First-principles data

Pb$_2$CdS$_3$ (space group #164) by r²SCAN+rVV10 -> E$_f$ -0.68 eV/atom
BaSr$_5$O$_6$ (space group #12) by DFT (r2SCAN) -> net spin moment 0.00 Bohr magnetons per atom
Ni$_5$GeTe$_2$ (space group #139) by DFT (r2SCAN) -> E$_f$ -0.11 eV/atom
Ti9N7 (space group C2/m), (10-1) surface by DFT (r2SCAN) -> electron work function 3.07 eV
UCo$_3$B$_2$ (space group #191) by PBEsol, harmonic -> lowest zone-centre optic phonon wavenumber calculated with PBEsol (negative when imaginary) 126 1/cm, GGA-PBEsol frequency of the top Gamma-point phonon excluding the LO shift 660 1/cm, lowest cell-doubling zone-boundary phonon frequency from PBEsol (imaginary frequencies given as negative) -131 1/cm, most negative phonon frequency (PBEsol, 0 if no imaginary modes) -131 1/cm, ω$_{max}$ (PBEsol phonons) 720 1/cm
ScGa$_2$AlO$_6$ (space group #33) by PBE0 -> net spin moment 0.00 Bohr magnetons per atom
MnCoSi$_2$(1 0 $\bar{2}$) (space group #4) by DFT (r2SCAN) -> surface energy σ 1.83 J/m^2
MnFeSi$_2$Te$_2$ (space group #12) by DFT (r2SCAN) -> E$_f$ -0.10 eV/atom
La$_2$Be$_2$O$_5$ (space group #15) by r²SCAN+U ΔSCF, scaled to measurement -> estimated lowest 4f→5d absorption energy of Ce³⁺ 3.59 eV
HfW$_2$O$_8$ (space group #198) by hybrid DFT (HSE06) -> calculated smallest direct gap 5.53 eV
HgMo$_2$Te$_4$ (space group #164) by G0W0@r²SCAN (with r²SCAN's spin-orbit coupling added) -> calculated lowest direct energy gap at the G0W0 level including spin–orbit interaction 1.16 eV, calculated direct QP gap minus fundamental QP gap (G_0W_0, SOC included) 0.14 eV
Li$_2$CaSiO$_4$ (space group #121) by hybrid DFT (HSE06) -> calculated electronic band gap 7.23 eV